Relaxed structures from a DFT study of one Xe atom in hydrogenated amorphous silicon, with 10% H (modelled as H12Si108)

They can include metastable forms, forms that only their symmetry keeps from distorting, and reference structures, such as a clean host or a free molecule. Many lattices were held, and may come from another functional. Learned potentials proposed many of the starting structures, and made any amorphous part.

A cell of the film with one added Xe (12 H, 108 Si and 1 Xe atoms), relaxed in r2SCAN+rVV10:
121
Lattice="13.5731 0.2809 -0.1255 0.2768 13.2642 -0.0296 -0.1275 -0.0315 12.9481" pbc="T T T"
Si 0.399 1.579 0.071
Si 2.928 10.072 0.107
H 11.353 1.15 0.223
H 12.648 7.327 0.343
Si 1.617 3.475 0.352
Si 7.263 3.346 0.488
Xe 11.768 9.759 0.56
Si 10.799 2.451 0.687
H 11.855 3.491 0.8
Si 0.385 7.09 1.147
Si 8.668 8.621 1.089
Si 6.78 7.215 1.171
Si 9.04 12.673 1.195
Si 3.442 2.287 1.261
Si 7.16 1.122 1.397
Si 7.608 10.734 1.37
Si 0.953 5.017 1.948
Si 3.183 5.725 1.918
H 11.876 6.051 1.879
Si 7.419 5.07 2.015
Si 2.917 11.316 2.132
Si 12.823 12.425 2.135
Si 0.242 0.85 2.422
Si 2.632 0.449 2.507
Si 10.419 1.932 2.885
Si 10.563 12.849 2.916
Si 3.951 3.842 2.979
Si 1.023 8.451 2.966
Si 10.085 8.523 3.011
H 11.05 9.654 3.048
Si 11.135 6.428 3.111
Si 5.652 8.038 3.111
Si 3.306 7.61 3.243
Si 0.873 10.766 3.216
Si 6.5 10.21 3.426
Si 9.284 5.147 3.496
Si 6.571 0.716 3.631
Si 12.571 2.425 3.813
Si 5.972 4.503 3.768
Si 4.407 11.035 3.9
Si 0.265 4.132 4.086
Si 4.624 13.342 4.149
Si 9.131 3 4.477
Si 8.82 12.739 4.589
Si 6.853 2.699 4.84
Si 6.277 6.551 4.844
Si 2.52 4.049 4.89
Si 12.556 6.119 4.944
Si 0.548 7.496 5.012
Si 2.641 6.507 5.239
Si 8.548 6.544 5.207
Si 9.343 8.787 5.182
Si 7.869 10.625 5.311
Si 1.123 11.077 5.594
Si 9.621 1.172 5.904
Si 11.955 1.442 5.913
Si 3.394 10.363 5.918
Si 4.424 0.649 6.439
Si 13.631 9.453 6.421
Si 11.288 8.956 6.558
Si 3.041 2.58 6.683
Si 3.507 8.104 6.704
Si 0.354 13.025 6.774
Si 5.536 7.151 6.925
Si 11.589 6.654 7.033
Si 6.196 2.117 7.075
Si 9.381 5.865 7.233
Si 6.788 10.777 7.451
Si 4.562 11.736 7.468
Si 1.366 1.519 7.812
Si 8.399 1.764 7.805
Si 11.567 2.624 7.939
Si 4.527 3.39 8.273
Si 9.547 3.764 8.317
Si 6.542 8.629 8.39
Si 10.173 9.51 8.528
Si 4.767 5.704 8.616
Si 8.665 7.669 8.571
Si 0.86 8.452 8.742
Si 8.597 11.274 8.898
Si 13.446 12.738 8.871
Si 3.135 7.566 8.95
Si -0.02 2.896 9.108
Si 12.774 7.127 9.061
Si 8.974 0.246 9.47
Si 3.305 11.551 9.463
Si 11.315 0.862 9.587
Si 1.686 0.216 9.684
Si 1.109 10.59 9.706
Si 0.288 4.984 10.096
Si 4.937 8.532 10.25
Si 11.284 8.555 10.344
Si 6.342 5.553 10.44
Si 9.758 4.539 10.539
Si 8.477 6.471 10.537
Si 3.967 2.933 10.573
H 12.326 9.461 10.904
Si 7.633 1.415 11.044
Si 12.555 2.335 10.985
Si 8.289 10.399 11.063
Si 6.183 3.383 11.238
Si 11.989 4.591 11.226
H 1.209 8.131 11.291
Si 4.376 10.504 11.329
Si 2.296 4.5 11.373
Si 9.233 8.296 11.729
H 9.447 11.146 11.655
H 11.568 11.927 11.842
Si 1.859 0.197 11.972
Si 5.458 6.986 12.025
Si 1.197 11.27 11.96
Si 9.011 2.964 12.146
Si 3.96 1.196 12.167
Si 6.426 11.172 12.263
Si 6.081 0.232 12.4
H 12.659 0.419 12.358
H 11.975 5.17 12.6
Si 3.367 6.186 12.599
Si 1.855 7.919 12.633
Si 12.734 12.261 12.709
H 9.544 12.685 12.793

A cell of the film with one added Xe (12 H, 108 Si and 1 Xe atoms), relaxed in r2SCAN+rVV10:
121
Lattice="13.5731 0.2809 -0.1255 0.2768 13.2642 -0.0296 -0.1275 -0.0315 12.9481" pbc="T T T"
Si 12.811 11.726 -0.041
Si 0.387 1.635 0.065
Si 2.969 10.152 0.067
H 12.292 10.335 0.053
Si 1.56 3.569 0.299
H 11.355 1.198 0.43
Si 7.23 3.354 0.43
H 11.872 3.519 0.731
H 12.467 7.959 0.662
Si 10.769 2.527 0.777
Si 8.651 8.646 0.907
Si 6.698 7.311 0.986
Si 3.421 2.396 1.2
Si 0.304 7.379 1.186
Si 9.101 12.774 1.177
Si 7.697 10.794 1.345
Si 7.155 1.158 1.397
H 11.845 5.784 1.738
Si 7.293 5.161 1.847
Si 3.16 5.823 1.845
Si 0.901 5.197 1.865
Si 3.022 11.434 2.079
Si 12.901 12.585 2.15
Si 0.301 0.973 2.367
Si 2.683 0.556 2.467
H 10.947 7.566 2.815
Si 3.954 3.936 2.91
Si 9.294 7.705 2.942
Xe 11.449 10.004 2.905
Si 10.614 13.173 2.893
Si 10.372 2.266 3.033
Si 5.7 8.103 3.024
Si 1.165 8.636 2.965
Si 11.229 6.008 3.069
Si 3.372 7.683 3.185
Si 1.009 10.956 3.233
Si 9.085 5.346 3.322
Si 6.547 10.265 3.373
Si 6.637 0.799 3.655
Si 6 4.535 3.704
Si 12.61 2.504 3.8
Si 4.478 11.133 3.866
Si 0.337 4.19 4.027
Si 4.397 0.178 4.147
Si 8.861 12.765 4.536
Si 6.989 2.799 4.841
Si 2.569 4.116 4.843
Si 6.303 6.595 4.758
Si 9.289 3.247 4.881
Si 12.648 6.141 4.933
Si 0.588 7.579 4.943
Si 9.353 8.727 5.137
Si 2.677 6.57 5.167
Si 7.94 10.63 5.229
Si 8.56 6.504 5.261
Si 1.184 11.136 5.609
Si 9.612 1.117 5.892
Si 11.948 1.448 5.881
Si 3.457 10.424 5.88
Si 4.444 0.711 6.412
Si 13.662 9.487 6.399
Si 11.316 8.941 6.516
Si 3.039 2.632 6.648
Si 3.548 8.156 6.634
Si 0.371 13.064 6.759
Si 5.568 7.176 6.854
Si 6.212 2.178 7.036
Si 11.627 6.652 7.016
Si 9.46 5.745 7.212
Si 6.847 10.796 7.381
Si 4.617 11.784 7.438
Si 1.37 1.56 7.785
Si 8.397 1.734 7.795
Si 11.557 2.579 7.935
Si 4.532 3.433 8.232
Si 6.597 8.643 8.311
Si 9.556 3.709 8.358
Si 8.718 7.647 8.483
Si 10.218 9.509 8.502
Si 4.792 5.744 8.558
Si 0.888 8.487 8.72
Si 8.635 11.276 8.849
Si 13.463 12.746 8.843
Si 3.165 7.614 8.87
Si 13.527 3.142 8.997
Si 12.806 7.153 9.059
Si 3.344 11.604 9.438
Si 8.964 0.236 9.475
Si 11.304 0.817 9.564
Si 1.697 0.252 9.654
Si 1.147 10.628 9.699
Si 0.26 4.966 10.064
Si 4.951 8.602 10.149
Si 6.341 5.593 10.403
Si 11.349 8.611 10.36
Si 3.955 2.968 10.525
Si 8.494 6.489 10.483
Si 9.748 4.533 10.557
Si 7.632 1.436 11.037
Si 12.499 2.264 10.993
H 12.32 9.511 11.041
Si 8.337 10.449 11.026
Si 6.178 3.407 11.178
Si 11.985 4.556 11.218
H 1.154 8.268 11.242
Si 2.272 4.541 11.308
Si 4.425 10.549 11.292
Si 9.288 8.332 11.632
H 9.507 11.17 11.627
Si 1.826 0.265 11.947
Si 5.361 7.051 11.906
Si 1.194 11.344 11.963
H 11.745 12.439 12.017
Si 3.945 1.243 12.137
Si 9.019 2.966 12.16
Si 6.478 11.214 12.242
Si 6.07 0.274 12.404
Si 3.273 6.276 12.512
H 12.009 5.191 12.569
Si 1.783 8.038 12.588
H 9.549 12.775 12.749

A cell of the film with one added Xe (12 H, 108 Si and 1 Xe atoms), relaxed in r2SCAN+rVV10:
121
Lattice="13.0923 -0.1068 0.4186 -0.1023 13.1515 -0.1951 0.4196 -0.1973 13.6696" pbc="T T T"
H 2.515 1.56 0.056
Si 6.38 7.086 0.1
Si 9.186 2.644 0.417
H 3.386 3.326 0.404
Si 2.058 6.005 0.376
H 6.94 0.428 0.457
Si 12.29 4.696 0.597
Si 8.835 10.148 0.562
Si 4.506 8.46 0.655
Si 4.937 10.745 0.674
Si 9.527 12.295 1.127
Si 11.364 2.686 1.375
Si 3.545 4.397 1.425
Si 5.87 5.051 1.369
Si 0.142 6.331 1.714
Si 3.099 11.756 1.712
Si 11.784 12.34 1.733
Si 6.843 10.584 1.841
Si 7.856 3.863 1.893
Si 9.297 5.776 2.034
Si 7.807 7.527 1.983
Si 12.918 10.191 1.958
Si 9.664 8.933 2.346
Si 11.878 8.191 2.62
Si 4.314 7.925 2.935
Si 8.075 12.168 2.91
Si 3.312 0.649 3.143
Si 1.461 10.791 3.127
Si 6.113 6.503 3.188
Si 2.806 3.046 3.321
Si 11.683 2.562 3.711
Si 5.844 9.505 3.722
Si 0.767 5.998 3.983
Si 1.214 12.977 3.969
Si 12.134 0.236 4.052
Si 7.793 2.944 4.08
Si 9.268 10.533 4.077
Si 0.595 3.63 4.225
Si 10.018 5.998 4.352
Si 7.362 0.67 4.498
Si 2.739 7.347 4.568
Si 5.042 0.151 4.805
Si 11.972 7.288 4.804
Si 9.918 3.715 4.866
Si 1.597 9.348 4.991
Si 7.714 9.181 5.176
Si 4.916 11.034 5.266
Si 10.637 12.052 5.254
Si 3.826 3.336 5.416
Si 6.193 3.825 5.538
Si 6.362 6.115 5.473
Si 8.507 7.105 5.881
Si 1.982 12.81 6.151
Si 8.788 0.058 6.288
Si 4.306 6.859 6.414
Si 2.879 10.677 6.376
Si 3.882 1.227 6.511
Si 12.663 8.764 6.522
Si 6.421 10.186 6.833
Si 12.928 3.356 6.941
Si 11.632 10.885 7.043
Si 10.567 3.536 7.09
Si 3.138 4.893 7.062
Si 8.98 1.92 7.695
Si 6.958 3.229 7.674
Si 7.912 11.693 7.698
Si 0.889 5.234 7.774
Si 13.222 12.462 7.891
Si 5.445 8.356 7.986
Si 9.23 7.917 8.112
Si 9.669 10.273 8.262
Si 13.083 1.578 8.446
Si 5.165 1.902 8.358
Si 13.027 7.272 8.392
Si 2.468 10.183 8.686
H 4.53 6.237 8.797
Si 3.637 3.548 8.933
H 7.496 12.529 8.854
Si 10.324 4.723 9.121
Si 7.248 7.267 9.226
H 5.464 0.882 9.388
Si 6.828 4.945 9.444
H 5.328 12.068 9.388
Si 1.664 2.447 9.482
Si 10.929 6.927 9.464
Si 1.062 11.878 9.474
Si 1.356 8.278 9.611
Si 4.31 9.291 9.754
Si 9.225 1.599 9.976
Si 4.523 5.425 10.071
Si 11.56 1.565 10.208
Si 0.763 4.508 10.15
Si 5.64 11.04 10.416
H 3.693 0.311 10.487
Si 8.615 3.9 10.51
H 7.112 10.807 10.466
Si 10.007 10.771 10.518
Si 2.236 0.565 10.696
Si 11.637 3.765 10.821
Si 3.333 7.434 10.816
Si 12.29 11.052 11.099
Si 9.406 -0.21 11.495
Si 7.329 7.877 11.598
H 6.265 8.92 11.767
Si 13.055 8.959 11.836
Si 11.119 7.544 11.893
Si 11.731 0.044 12.04
Si 9.336 9.06 12.049
Xe 5.863 2.467 12.152
Si 9.917 4.067 12.428
Si 1.481 4.467 12.407
H 2.127 3.12 12.482
Si 4.813 11.709 12.453
H 5.226 -0.035 13.002
Si 1.935 0.541 12.982
Si 3.033 7.832 13.101
Si 1.389 9.526 13.233
Si 2.592 11.542 13.189
Si 8.771 0.325 13.634
Si 10.88 5.807 13.597
Si 12.817 0.649 14.021

A cell of the film with one added Xe (12 H, 108 Si and 1 Xe atoms), relaxed in r2SCAN+rVV10:
121
Lattice="13.0923 -0.1068 0.4186 -0.1023 13.1515 -0.1951 0.4196 -0.1973 13.6696" pbc="T T T"
Si 6.384 7.155 0.109
H 3.414 3.426 0.314
Si 9.157 2.61 0.431
Si 2.043 6.051 0.386
Si 12.281 4.686 0.604
Si 8.834 10.146 0.568
Si 4.519 8.55 0.652
Si 4.935 10.867 0.663
Si 9.599 12.264 1.142
Xe 5.503 1.582 1.324
Si 5.877 5.114 1.342
Si 11.346 2.675 1.377
Si 3.545 4.443 1.397
Si 0.12 6.337 1.714
Si 3.071 11.788 1.744
Si 6.841 10.63 1.832
Si 11.836 12.332 1.75
Si 7.878 3.916 1.899
Si 9.32 5.8 2.041
Si 7.818 7.544 1.996
Si 12.939 10.183 1.97
Si 9.66 8.949 2.366
Si 11.867 8.202 2.629
Si 4.31 7.968 2.925
Si 8.093 12.202 2.897
Si 3.172 0.629 3.242
Si 6.105 6.537 3.181
Si 1.452 10.792 3.161
Si 2.765 3.045 3.322
Si 11.669 2.568 3.716
Si 5.84 9.54 3.717
Si 0.755 6.01 3.981
Si 12.092 0.239 4.073
Si 7.787 2.962 4.086
Si 9.252 10.552 4.083
Si 1.124 12.945 4.058
Si 0.577 3.647 4.228
Si 10.019 6.011 4.358
Si 7.345 0.679 4.505
Si 2.74 7.347 4.557
Si 5.011 0.147 4.834
Si 11.967 7.303 4.813
Si 9.91 3.729 4.874
Si 1.596 9.337 5.008
Si 7.7 9.191 5.173
Si 4.913 11.035 5.289
Si 10.609 12.058 5.273
Si 3.806 3.322 5.426
Si 6.177 3.824 5.546
Si 6.351 6.114 5.459
Si 8.494 7.111 5.872
Si 1.971 12.792 6.206
Si 8.76 0.053 6.3
Si 4.298 6.845 6.406
Si 2.878 10.661 6.392
Si 12.659 8.764 6.537
Si 3.871 1.218 6.555
Si 6.414 10.169 6.849
Si 12.917 3.358 6.943
Si 11.626 10.885 7.048
Si 10.554 3.544 7.101
Si 3.131 4.885 7.069
Si 8.972 1.921 7.689
Si 6.946 3.231 7.686
Si 7.901 11.681 7.714
Si 0.88 5.229 7.78
Si 13.209 12.447 7.939
Si 5.443 8.319 7.979
Si 9.213 7.898 8.11
Si 9.662 10.252 8.248
Si 13.093 1.578 8.432
Si 5.166 1.906 8.402
Si 13.012 7.261 8.403
Si 2.472 10.159 8.694
H 4.529 6.212 8.828
Si 3.624 3.546 8.944
H 7.493 12.516 8.874
Si 10.28 4.706 9.152
Si 7.24 7.244 9.243
H 5.303 12.009 9.338
H 5.49 0.936 9.478
Si 1.653 2.445 9.489
Si 6.803 4.918 9.484
Si 10.909 6.912 9.472
Si 1.084 11.858 9.501
Si 1.348 8.261 9.622
Si 4.308 9.241 9.742
Si 9.238 1.59 9.96
Si 4.503 5.404 10.105
Si 11.58 1.597 10.195
Si 0.756 4.509 10.158
H 7.106 10.791 10.436
Si 5.629 10.991 10.373
H 3.692 0.321 10.477
Si 10.059 10.724 10.493
Si 8.576 3.854 10.556
Si 2.236 0.567 10.701
Si 11.628 3.781 10.839
Si 3.321 7.415 10.83
Si 12.32 11.021 11.11
Si 9.432 12.906 11.202
Si 7.333 7.9 11.599
H 6.279 8.955 11.759
Si 11.116 7.532 11.9
Si 13.064 8.935 11.859
Si 11.829 0.054 11.99
Si 9.346 9.062 12.053
Si 1.476 4.498 12.416
Si 4.803 11.751 12.373
H 2.147 3.164 12.481
Si 9.907 4.042 12.451
H 5.2 0.056 12.644
Si 1.953 0.568 12.991
Si 3.052 7.863 13.108
Si 1.404 9.541 13.24
Si 2.602 11.566 13.197
Si 8.946 0.223 13.529
Si 10.873 5.798 13.598
H 2.954 1.397 13.723
H 7.571 -0.23 13.85
Si 12.831 0.649 14.027

A cell of the film with one added Xe (12 H, 108 Si and 1 Xe atoms), relaxed in r2SCAN+rVV10:
121
Lattice="13.0923 -0.1068 0.4186 -0.1023 13.1515 -0.1951 0.4196 -0.1973 13.6696" pbc="T T T"
H 2.582 1.414 0.08
Si 6.378 7.116 0.114
Si 2.123 5.864 0.316
H 3.624 3.219 0.375
H 6.881 0.485 0.479
Si 9.168 2.656 0.477
Si 8.78 10.203 0.591
Si 12.192 4.68 0.687
Si 4.488 8.49 0.655
Si 4.934 10.788 0.674
Si 9.492 12.342 1.134
Si 3.631 4.317 1.39
Si 5.894 5.07 1.384
Si 11.324 2.671 1.472
Si 0.21 6.317 1.688
Si 3.092 11.761 1.727
Si 11.758 12.354 1.724
Si 12.912 10.208 1.937
Si 6.814 10.621 1.883
Si 7.844 3.867 1.953
Si 7.81 7.551 1.996
Si 9.262 5.77 2.098
Si 9.681 8.944 2.315
Si 11.902 8.187 2.589
Si 4.301 7.951 2.933
Si 8.063 12.202 2.932
Si 1.439 10.794 3.125
Si 3.324 0.655 3.152
Si 6.103 6.537 3.194
Si 2.82 3.033 3.322
Si 5.836 9.516 3.736
Si 11.673 2.557 3.791
Si 1.211 12.989 3.946
Si 0.784 6.003 3.969
Si 12.13 0.231 4.06
Si 7.789 2.967 4.138
Si 9.274 10.543 4.053
Si 0.606 3.641 4.245
Si 10.015 6.011 4.382
Si 7.369 0.696 4.535
Si 2.735 7.366 4.568
Si 5.049 0.18 4.829
Si 11.981 7.284 4.779
Si 9.917 3.738 4.933
Si 1.576 9.352 4.991
Si 7.729 9.199 5.163
Si 4.927 11.065 5.259
Si 10.642 12.038 5.256
Si 3.817 3.351 5.437
Si 6.351 6.146 5.479
Si 6.176 3.858 5.575
Si 8.499 7.127 5.896
Si 1.971 12.845 6.122
Si 8.817 0.089 6.301
Si 2.876 10.722 6.312
Si 4.29 6.888 6.419
Si 3.889 1.241 6.549
Si 12.655 8.715 6.534
Si 6.441 10.217 6.81
Si 12.941 3.389 6.976
Si 11.619 10.835 7.034
Si 3.101 4.927 7.057
Si 10.572 3.607 7.166
Si 8.982 1.965 7.705
Si 6.961 3.271 7.703
Si 7.915 11.728 7.694
Si 13.194 12.434 7.832
Si 0.902 5.177 7.937
Si 5.448 8.398 7.962
Si 9.198 7.94 8.132
Si 9.647 10.294 8.27
Si 13.01 1.532 8.388
Si 5.184 1.943 8.403
Si 13.019 7.257 8.46
Si 2.5 10.302 8.601
H 4.535 6.233 8.79
H 7.504 12.569 8.847
Si 3.63 3.585 8.909
Si 10.333 4.779 9.229
Si 7.213 7.288 9.241
Si 1.806 2.15 9.255
Si 1.017 11.898 9.434
H 5.431 12.188 9.428
H 5.46 1 9.514
Si 6.791 4.961 9.5
Si 10.883 7.01 9.528
Si 1.348 8.508 9.549
Si 4.333 9.425 9.692
Si 9.131 1.643 9.985
Si 11.473 1.55 10.146
Si 4.472 5.478 10.097
Si 0.872 3.965 10.253
Si 5.673 11.126 10.436
H 3.743 0.062 10.542
H 7.134 10.826 10.5
Si 9.941 10.876 10.516
Si 8.585 3.921 10.583
Si 2.312 0.45 10.693
Si 3.359 7.6 10.76
Si 11.639 3.7 10.858
Si 12.212 11.245 11.091
Si 9.356 -0.121 11.511
Xe 0.422 6.499 11.511
Si 7.225 7.927 11.596
H 6.071 8.875 11.739
Si 12.934 9.218 11.829
Si 10.924 7.772 11.947
Si 11.681 0.183 12.058
Si 9.14 9.234 12.052
Si 9.936 4.066 12.478
Si 4.832 11.803 12.467
Si 1.458 4.063 12.6
H 5.217 0.094 12.939
Si 1.934 0.513 12.982
H 1.995 2.758 13.073
Si 3.033 7.787 13.087
Si 1.381 9.528 13.212
Si 2.608 11.521 13.198
Si 8.712 0.37 13.659
Si 10.784 5.861 13.67
Si 12.816 0.685 14.045

A cell of the film with one added Xe (12 H, 108 Si and 1 Xe atoms), relaxed in r2SCAN+rVV10:
121
Lattice="13.0923 -0.1068 0.4186 -0.1023 13.1515 -0.1951 0.4196 -0.1973 13.6696" pbc="T T T"
H 2.448 1.517 0.078
Si 6.396 7.072 0.111
H 6.945 0.447 0.313
H 3.508 3.266 0.312
Si 9.211 2.625 0.408
Si 2.08 5.963 0.37
Si 12.294 4.69 0.59
Si 4.528 8.467 0.644
Si 8.542 10.143 0.69
Si 4.888 10.785 0.682
Si 9.374 12.323 1.338
Si 11.376 2.669 1.368
Si 3.593 4.331 1.357
Si 5.894 5.024 1.353
Si 0.15 6.335 1.7
Si 3.063 11.769 1.713
Si 7.882 3.841 1.886
Si 11.743 12.399 1.933
Si 9.326 5.759 2.024
Si 7.816 7.489 2.012
Si 6.669 10.594 2.011
Si 13.04 10.197 2.052
Si 9.605 8.946 2.392
Si 11.872 8.221 2.61
Si 4.291 7.884 2.922
Si 3.323 0.65 3.14
Si 7.923 12.167 3.059
Si 6.097 6.467 3.186
Si 1.536 10.778 3.21
Si 2.826 3.031 3.296
Si 11.686 2.589 3.714
Si 5.771 9.439 3.816
Si 0.761 5.996 3.974
Si 1.235 12.981 3.984
Si 7.805 2.946 4.087
Si 9.217 10.534 4.124
Si 12.15 0.304 4.195
Si 0.609 3.632 4.202
Si 10.012 5.994 4.347
Si 7.318 0.712 4.605
Si 2.734 7.313 4.572
Si 5.02 0.147 4.838
Si 11.963 7.285 4.779
Si 9.922 3.719 4.88
Si 1.632 9.32 5.038
Si 7.693 9.155 5.221
Si 4.922 11.029 5.298
Si 10.615 12.051 5.289
Si 3.834 3.308 5.412
Si 6.347 6.092 5.474
Si 6.199 3.805 5.552
Si 8.49 7.074 5.877
Si 1.995 12.784 6.151
Si 8.772 0.043 6.341
Si 4.298 6.838 6.428
Si 2.916 10.662 6.391
Si 3.864 1.209 6.546
Si 12.665 8.744 6.505
Si 12.938 3.311 6.917
Si 6.41 10.168 6.874
Si 11.621 10.851 7.048
Si 10.576 3.504 7.097
Si 3.142 4.862 7.055
Si 8.997 1.892 7.731
Si 6.972 3.183 7.68
Si 0.888 5.183 7.735
Si 7.9 11.671 7.739
Si 13.222 12.444 7.862
Si 5.452 8.317 8.005
Si 9.216 7.872 8.091
Si 13.025 7.211 8.334
Si 9.649 10.226 8.25
Si 13.099 1.554 8.435
Si 5.178 1.873 8.381
Si 2.56 10.122 8.655
H 4.58 6.158 8.815
Si 3.643 3.516 8.923
H 7.513 12.504 8.906
Si 10.306 4.681 9.131
Si 7.248 7.192 9.212
Si 10.917 6.885 9.421
Si 1.518 8.134 9.445
Si 1.225 11.878 9.361
H 5.335 12.02 9.388
H 5.476 0.896 9.458
Si 1.669 2.425 9.48
Si 6.842 4.867 9.458
Si 4.361 9.253 9.798
Si 9.249 1.553 10.009
Si 0.785 4.501 10.135
Si 4.565 5.345 10.093
Si 11.586 1.607 10.203
Si 10.016 10.693 10.499
H 7.127 10.809 10.514
Si 5.654 11.033 10.454
H 3.727 0.369 10.599
Si 8.611 3.833 10.551
Si 2.25 0.562 10.721
Si 11.66 3.795 10.825
Si 3.402 7.353 10.791
Si 12.416 10.998 10.795
Si 9.404 12.871 11.306
Si 7.299 7.795 11.57
Si 13.238 8.845 11.589
H 6.232 8.839 11.734
Si 11.14 7.531 11.804
Si 11.841 0 11.916
Si 9.244 9.002 12.069
Si 9.944 4.068 12.439
Si 1.483 4.447 12.401
H 2.106 3.091 12.478
Si 4.831 11.806 12.459
H 5.25 0.092 12.912
Si 1.868 0.501 13.001
Si 3.087 7.771 13.074
Si 1.464 9.466 13.174
Si 2.601 11.528 13.175
Xe 11.6 10.341 13.421
Si 8.817 0.299 13.625
Si 10.908 5.829 13.579
Si 12.752 0.577 14.036

A cell of the film with one added Xe (12 H, 108 Si and 1 Xe atoms), relaxed in r2SCAN+rVV10:
121
Lattice="13.5812 -0.2064 0.2481 -0.2071 13.0532 -0.1402 0.2477 -0.1381 13.3765" pbc="T T T"
Si 1.212 11.134 0.082
Si 12.298 0.328 0.354
Si 8.418 11.342 0.646
Si 2.189 7.142 0.668
Si 4.8 9.826 0.871
H 2.201 3.411 1.095
H 5.692 4.136 1.1
H 10.556 5.128 1.101
Si 3.299 11.655 1.123
Si 4.094 0.874 1.267
Si 10.484 12.13 1.426
Si 0.108 1.053 1.907
Si 8.21 2.101 1.855
Si 2.191 2.171 1.932
Si 11.778 8.54 2.048
Si 3.886 8.006 2.085
Si 7.688 8.308 2.052
Si 6.751 10.533 2.078
Si 0.251 11.805 2.133
Si 0.379 7.564 2.286
Si 5.967 4.65 2.477
Si 10.164 5.234 2.54
Si 6.012 1.278 2.648
Si 11.747 10.761 2.84
Si 9.916 0.799 2.883
Si 5.824 6.928 2.859
Si 9.843 7.532 2.937
Si 8.196 4.104 3.112
Si 2.2 11.137 3.14
Si 12.006 1.818 3.529
Si 2.146 8.795 3.457
Si 6.293 12.291 3.569
Si 11.866 4.159 3.809
Si 4.998 3.086 3.912
Si 0.114 5.847 3.874
Si 2.685 2.994 4.071
Si 8.437 12.643 4.337
Si 2.37 5.321 4.439
Si 9.594 8.307 5.104
Si 11.527 11.506 5.057
Si 2.762 12.179 5.11
Si 5.9 6.483 5.186
Si 9.321 10.663 5.346
Si 8.609 4.483 5.48
Si 5.062 11.863 5.495
Si 12.113 0.761 5.618
Si 2.369 1.346 5.734
Si 2.536 8.615 5.782
Si 10.774 3.912 5.87
Si 5.452 4.194 5.951
Si 8.062 6.699 6.04
Si 12.961 6.678 6.108
Si 8.369 0.931 6.355
Si 11.551 8.444 6.433
Si 4.684 7.941 6.516
Si 12.887 10.418 6.536
Si 1.7 10.694 6.537
Si 5.744 9.951 6.642
Si 0.296 1.571 6.787
Si 10.45 1.837 6.827
Si 7.294 3.017 6.771
Si 2.067 5.249 6.798
Si 1.197 7.391 7.191
Si 7.966 10.288 7.256
Si 12.104 4.973 7.383
Si 0.392 3.831 7.55
Si 5.036 12.797 7.663
Si 3.514 1.252 7.757
Si 4.115 4.838 7.798
Si 8.165 12.444 7.983
Si 7.584 6.604 8.358
Si 12.211 11.489 8.51
Si 5.171 6.777 8.605
Si 4.7 10.671 8.637
Si 10.856 8.193 8.653
Si 2.364 10.767 8.805
Si 8.567 8.668 8.896
Si 7.187 2.626 9.096
Si 10.169 12.516 9.078
Si 13.662 0.336 9.172
Si 10.503 1.849 9.21
Si 4.123 2.967 9.155
Si 1.001 8.785 9.161
Si 11.252 5.993 9.278
Si 6.77 0.398 9.387
Si 2.297 0.144 9.46
H 5.756 3.233 9.575
Si 12.4 9.519 9.74
Si 0.304 3.987 9.886
Si 9.091 5.413 9.856
Si 12.463 1.974 10.434
Si 8.908 3.12 10.552
H 0.39 12.45 10.749
Si 5.757 10.479 10.762
H 8.974 6.416 10.946
Si 3.221 1.802 11.006
Si 12.843 5.709 10.989
Si 4.701 6.91 10.998
Si 8.04 9.621 10.962
Si 9.677 11.384 11.041
Si 1.084 7.435 11.059
Si 6.179 12.699 11.406
H 5.937 6.207 11.452
Si 1.902 3.672 11.558
Si 11.687 10.273 11.797
Si 2.737 5.898 11.88
Si 4.434 9.044 12.05
H 12.242 5.267 12.281
Si 13.451 11.716 12.288
Si 8.337 12.784 12.336
Si 4.967 1.272 12.468
H 5.808 2.516 12.487
H 11.346 7.254 12.534
Si 11.585 1.982 12.654
H 0.98 3.465 12.718
Si 2.07 8.884 12.674
Si 9.208 1.969 12.803
Xe 8.079 5.434 13.203
Si 11.08 8.543 13.234
Si 8.735 8.97 13.213
H 12.079 3.241 13.285
